amorphous InGaZnO4 of low density (4.75 g/cm³), Zn atom (with a share of the trapped electrons; neighbours O at 1.93, 2.00 and 2.00 Å; nearest metal In at 2.49 Å; 2.43 Å from the defect) at interstitial H (charge -1; as a hydroxyl; nearest metals Zn at 2.4 Å, In at 2.7 Å, In at 2.8 Å, Zn at 2.9 Å and In at 2.9 Å)
functional: r2SCAN
remark: such values missed their lab check; a learned potential made the glass; metals trap two of the electrons, and in HSE06 such forms are almost never as stable as charge +1; includes a lasting rearrangement of the glass
QCC C_Q for Zn-67: -16.3 MHz
asymmetry parameter of the nuclear quadrupole interaction: 0.40